Computed values

* gamma-InSe, Mo at an interstitial site (Mo_i): DD-RSH-CAM distance from the Mo atom to its nearest neighbour, Se (charge +3) 2.68 Å, distance from the Mo atom to its nearest neighbour, Se (charge +2) 2.69 Å, distance from the Mo atom to its nearest neighbour, Se (charge +1) 2.76 Å
* orthorhombic GeSe, Mo atom occupying a Ge lattice site (MoGe): DD-RSH-CAM (remark: this charge state isn't settled) distance from the Mo atom to its nearest neighbour, Se (charge +1) 2.55 Å, displacement of the Mo atom from the lattice site (charge +1) 0.81 Å, distance from the Mo atom to its nearest neighbour, Se (charge 0) 2.57 Å, displacement of the Mo atom from the lattice site (charge 0) 0.92 Å, distance from the Mo atom to its nearest neighbour, Ge (charge -1) 2.53 Å, displacement of the Mo atom from the lattice site (charge -1) 0.95 Å